We ran LAK on r2SCAN geometries on a Ga atom (bonded to 4 O; 1.70 Å from the defect) at an O vacancy (charge +2; the missing O was bonded to 1 In, 1 Ga and 1 Zn; nearest metals Ga at 1.7 Å, Zn at 2.4 Å, In at 2.9 Å, Zn at 3.1 Å and In at 3.6 Å) in amorphous InGaZnO4 (cooled at 270 K/ps) (remark: such values missed their lab check; a learned potential made the glass; the structure isn't a minimum in HSE06) and found that its ⁷¹Ga C_Q is 19.2 MHz.

We ran LAK on r2SCAN geometries on a Ga atom (bonded to 4 O at 1.80 to 1.93 Å) in In-Ga-Zn oxide (amorphous, 1:4:1 metal atomic ratio) (pristine structure from quench run 2) (remark: such values missed their lab check; a learned potential made the glass) and found that its ⁷¹Ga C_Q is 14.7 MHz.

We ran r2SCAN with semicore states on a Ga atom (bonded to 5 O at 1.87 to 2.06 Å) in amorphous In-Ga-Zn oxide (In:Ga:Zn = 10:1:1) (defect-free, quenched sample 3) (remark: such values missed their lab check; a learned potential made the glass) and found that its ⁷¹Ga C_Q is 9.7 MHz.

When a Ga atom (bonded to 4 O; 3.65 Å from the defect) at an O vacancy holding two H (charge 0; as two H on metals; the missing O was bonded to 4 Ga; nearest metals Ga at 1.8 Å, Ga at 2.1 Å, Ga at 2.2 Å, Ga at 2.3 Å and Ga at 3.2 Å) in a-Ga$_2$O$_3$ is calculated with HSE06 on r2SCAN geometries (remark: such values missed their lab check; a learned potential made the glass), the ⁷¹Ga C_Q is -19.5 MHz.

When a Ga atom (bonded to 4 O; 3.25 Å from the defect) (the lower in coupling of 2 such) at interstitial H (charge -1; as a hydroxyl; nearest metals Zn at 2.2 Å, In at 2.5 Å, In at 2.7 Å, Ga at 3.3 Å and Ga at 3.3 Å) in In-Ga-Zn oxide (amorphous, 3:1:2 metal atomic ratio) is calculated with HSE06 on r2SCAN geometries (remark: such values missed their lab check; a learned potential made the glass; the structure isn't a minimum in HSE06; it may ionize in a larger cell; metals trap two of the electrons, and in HSE06 such forms are almost never as stable as charge +1; includes a lasting rearrangement of the glass), the ⁷¹Ga C_Q is -16.7 MHz.

We ran LAK on r2SCAN geometries on a Ga atom (neighbours O at 1.83, 1.83 and 1.86 Å; H at 1.63 Å; nearest metal Zn at 3.02 Å; 1.63 Å from the defect) at an O vacancy holding one H (charge +1; as H on metal; the missing O was bonded to 1 Ga and 2 Zn; nearest metals Ga at 1.8 Å, Zn at 1.9 Å, Zn at 2.3 Å, Zn at 2.6 Å and Ga at 3.3 Å) in In-Ga-Zn oxide (amorphous, 1:3:6 metal atomic ratio) (remark: such values missed their lab check; a learned potential made the glass) and found that its ⁷¹Ga C_Q is -7.7 MHz and its asymmetry parameter of the nuclear quadrupole interaction is 0.40.

We ran HSE06 on r2SCAN geometries on a Ga atom (bonded to 4 O; to 5 O without the defect; 2.18 Å from the defect) at an O vacancy (charge +2; the missing O was bonded to 1 In, 2 Ga and 1 Zn; nearest metals Ga at 2.1 Å, Ga at 2.2 Å, In at 2.7 Å, Ga at 3.0 Å and Zn at 3.1 Å) in In-Ga-Zn oxide (amorphous, 2:1:1 metal atomic ratio) (remark: such values missed their lab check; a learned potential made the glass; includes a lasting rearrangement of the glass) and found that its ⁷¹Ga C_Q is 34.2 MHz.

When a Ga atom (bonded to 4 O; 3.80 Å from the defect) at an O vacancy holding two H (charge 0; as two H on metals; the missing O was bonded to 3 In and 1 Ga; nearest metals Ga at 1.9 Å, In at 2.2 Å, In at 2.3 Å, In at 2.5 Å and In at 3.4 Å) in amorphous In-Ga oxide (In:Ga = 2:1) is calculated with LAK on r2SCAN geometries (remark: such values missed their lab check; a learned potential made the glass), the ⁷¹Ga C_Q is 19.6 MHz.

We ran LAK on r2SCAN geometries on a Ga atom (bonded to 6 O; 2.42 Å from the defect) at interstitial H (charge -1; as a hydroxyl; nearest metals Ga at 2.4 Å, In at 2.4 Å, Zn at 2.5 Å, Zn at 2.7 Å and In at 3.1 Å) in In-Ga-Zn oxide (amorphous, 2:2:1 metal atomic ratio) (remark: such values missed their lab check; a learned potential made the glass; metals trap two of the electrons, and in HSE06 such forms are almost never as stable as charge +1; includes a lasting rearrangement of the glass) and found that its ⁷¹Ga C_Q is 9.1 MHz.

When a Ga atom (bonded to 4 O; 3.64 Å from the defect) at an O vacancy (charge 0; the missing O was bonded to 2 Ga and 2 Zn; nearest metals Ga at 1.4 Å, Ga at 1.6 Å, Zn at 2.1 Å, Zn at 2.6 Å and Ga at 3.4 Å) in amorphous gallium zinc oxide with an atomic Ga:Zn ratio of 2:1 is calculated with HSE06 on r2SCAN geometries (remark: such values missed their lab check; a learned potential made the glass), the ⁷¹Ga C_Q is 18.1 MHz.

When a Ga atom (bonded to 5 O at 1.88 to 2.11 Å) in amorphous gallium zinc oxide with an atomic Ga:Zn ratio of 5:1 (pristine structure from quench run 1) is calculated with HSE06 on r2SCAN geometries (remark: such values missed their lab check; a learned potential made the glass), the ⁷¹Ga C_Q is -11.0 MHz.

We ran DFT-r2SCAN on a Ga atom (bonded to 5 O; 3.96 Å from the defect) at an O vacancy (charge +2; the missing O was bonded to 2 In and 2 Zn; nearest metals In at 2.0 Å, Zn at 2.4 Å, In at 2.7 Å, Zn at 2.8 Å and In at 3.4 Å) in amorphous In-Ga-Zn oxide (In:Ga:Zn = 4:1:1) (remark: such values missed their lab check; a learned potential made the glass; includes a lasting rearrangement of the glass; the sign means little, as η is near 1) and found that its ⁷¹Ga C_Q is 6.5 MHz and its asymmetry parameter of the nuclear quadrupole interaction is 0.92.

When a Ga atom (bonded to 4 O; 3.84 Å from the defect) at interstitial H (charge +1; as a hydroxyl; nearest metals Ga at 2.4 Å, Zn at 2.5 Å, Zn at 2.5 Å, Zn at 2.6 Å and Zn at 2.8 Å) in amorphous gallium zinc oxide with an atomic Ga:Zn ratio of 1:2 is calculated with HSE06 on r2SCAN geometries (remark: such values missed their lab check; a learned potential made the glass; includes a lasting rearrangement of the glass), the ⁷¹Ga C_Q is 8.9 MHz.

We ran LAK on r2SCAN geometries on a Ga atom (bonded to 4 O; 3.91 Å from the defect) at an O vacancy holding one H (charge -1; as H on metal; the missing O was bonded to 3 In; nearest metals In at 1.7 Å, In at 2.1 Å, In at 2.3 Å, Ga at 3.0 Å and Zn at 3.1 Å) in amorphous In-Ga-Zn oxide (In:Ga:Zn = 4:2:3) (remark: such values missed their lab check; a learned potential made the glass; it may ionize in a larger cell; metals trap two of the electrons, and in HSE06 such forms are almost never as stable as charge +1) and found that its ⁷¹Ga C_Q is 20.7 MHz.

We ran r2SCAN with semicore states on a Ga atom (bonded to 4 O at 1.82 to 1.88 Å) in In-Ga-Zn oxide (amorphous, 1:1:2 metal atomic ratio) (pristine structure from quench run 6) (remark: such values missed their lab check; a learned potential made the glass) and found that its ⁷¹Ga C_Q is -14.8 MHz.

When a Ga atom (bonded to 5 O; to 6 O without the defect; 3.88 Å from the defect) at interstitial H (charge -1; as a hydroxyl; nearest metals Ga at 2.4 Å, Zn at 2.7 Å, Ga at 2.9 Å, In at 3.1 Å and In at 3.2 Å) in amorphous In-Ga-Zn oxide (In:Ga:Zn = 1:3:2) is calculated with DFT-r2SCAN (remark: such values missed their lab check; a learned potential made the glass; metals trap two of the electrons, and in HSE06 such forms are almost never as stable as charge +1; includes a lasting rearrangement of the glass), the ⁷¹Ga C_Q is 16.0 MHz and the asymmetry parameter of the nuclear quadrupole interaction is 0.69.

We ran LAK on r2SCAN geometries on a Ga atom (neighbours O at 1.85, 1.88, 1.89 and 1.92 Å; nearest metal Zn at 2.77 Å; 2.91 Å from the defect) at an O vacancy (charge +2; the missing O was bonded to 1 In and 2 Ga; nearest metals In at 1.8 Å, Ga at 2.1 Å, Ga at 2.9 Å, Zn at 3.2 Å and Ga at 3.3 Å) in In-Ga-Zn oxide (amorphous, 1:2:1 metal atomic ratio) (remark: such values missed their lab check; a learned potential made the glass) and found that its ⁷¹Ga C_Q is 13.9 MHz and its asymmetry parameter of the nuclear quadrupole interaction is 0.21.

We ran DFT-r2SCAN on a Ga atom (bonded to 5 O; 3.69 Å from the defect) at an O vacancy holding one H (charge +1; as H on metal; the missing O was bonded to 1 In and 3 Ga; nearest metals Ga at 2.0 Å, In at 2.3 Å, Ga at 2.4 Å, Ga at 2.9 Å and In at 3.6 Å) in amorphous indium gallium oxide with an atomic In:Ga ratio of 1:5 (remark: such values missed their lab check; a learned potential made the glass) and found that its ⁷¹Ga C_Q is -19.7 MHz and its asymmetry parameter of the nuclear quadrupole interaction is 0.47.

When a Ga atom (bonded to 4 O at 1.81 to 1.95 Å) in amorphous In-Ga-Zn oxide (In:Ga:Zn = 2:1:2) (defect-free, quenched sample 4) is calculated with HSE06 on r2SCAN geometries (remark: such values missed their lab check; a learned potential made the glass), the ⁷¹Ga C_Q is 22.5 MHz.

We ran DFT-r2SCAN on a Ga atom (bonded to 5 O; to 4 O without the defect; 3.89 Å from the defect) at an O vacancy holding one H (charge -1; as H on metal; the missing O was bonded to 2 In and 1 Ga; nearest metals Ga at 1.8 Å, In at 2.2 Å, In at 2.2 Å, Ga at 3.4 Å and In at 3.5 Å) in amorphous In-Ga-Zn oxide (In:Ga:Zn = 2:3:1) (remark: such values missed their lab check; a learned potential made the glass; it may ionize in a larger cell; metals trap two of the electrons, and in HSE06 such forms are almost never as stable as charge +1; includes a lasting rearrangement of the glass) and found that its ⁷¹Ga C_Q is -11.9 MHz and its asymmetry parameter of the nuclear quadrupole interaction is 0.83.